According to DFT-r2SCAN, Y on Hf's site next to interstitial Cu in monoclinic HfO2 (space group P21/c) (charge 0) has a Bader charge of O (one atom 1.5 Å from the defect's centre) of -1.30 e, a Bader charge of O (one atom 1.6 Å from the defect's centre) of -1.31 e, a Bader charge of O (one atom 2.3 Å from the defect's centre) of -1.31 e, a Bader charge of O (one atom 2.5 Å from the defect's centre) of -1.37 e, a Bader charge of Hf (mean over 2 atoms 2.7 Å from the defect's centre) of 2.61 e and a Bader charge of O (one atom 2.7 Å from the defect's centre) of -1.35 e.